First-principles data

| Formula | Space group | System | Theory | Remark | E_form [eV] |
|---|---|---|---|---|---|
| Rb2NaNbOF5 | No. 107 | neutral vacancy on the F sublattice (2-fold site), 30-atom cell, from the pure elements | WC | doubtful: it includes the strain energy of another functional's geometry | 6.87 |
| Zn4HfSnO8 | No. 10 | neutral vacancy on the O sublattice (next to 2 Hf and 2 Zn), 28-atom cell, from the pure elements | HSE06 hybrid DFT | doubtful: it includes the strain energy of another functional's geometry | 5.42 |